NaZn2GaO4 (I-42m, no. 121), ε_biax = +2% in the (110) plane, all other strains zero | r²SCAN | lowest optical phonon at the zone centre (negative if imaginary) 141.2 cm⁻¹ | mean electronic relative permittivity 3.637 | long-wavelength refractive index (mean over directions) 1.907
AlBAsSb (Pmm2, no. 25), (001) biaxial strain, ε = -1% | r²SCAN | lowest optical phonon at the zone centre (negative if imaginary) 85.69 cm⁻¹ | mean lattice thermal conductivity at 300 K 53.84 W/(m K) | mean lattice thermal conductivity at 300 K with a single isotope of each element 55.91 W/(m K)
ordered Hf0.5Zr0.5Ni2B2 (Cmmm, no. 65), [001], [010] shear strain component = +2.4% | PET-MAD-S 1.6 (machine-learned potential) | lowest optical phonon at the zone centre (negative if imaginary) 135.8 cm⁻¹
Cr6ZnSi (P4/mmm) | PET-OMat-S (machine-learned potential) | lowest optical phonon at the zone centre (negative if imaginary) 140.2 cm⁻¹